First-principles data

1. gas-phase reaction CH3CHCCCH2 → CH2CCCH + CH3: ωB97M(2)//PBE0-D3(BJ) (remark: not checked against measurements) ΔH_298K of reaction 354.5 kJ/mol
2. homogeneous gas-phase protolytic reaction between Ga(CH3)3 and HCOOH producing Ga(HCOO)(CH3)2 and CH4: PW6B95-D3(BJ)//ωB97X-D3(BJ) 298 K reaction enthalpy -159.9 kJ/mol